DFT results

Formula	Space group	Case	Method	Shortest distance from Nb to the nearest Nb [Å]	Shortest distance from Nb to the nearest Si [Å]	Shortest distance from Si to the nearest Si [Å]
NbSi2 (niobium disilicide)	P6222	randomly distributed Nb vacancies, defect-to-lattice-site ratio 12.2:100, corresponding to 37% of the niobium positions	PBEsol	3.02	2.48	2.36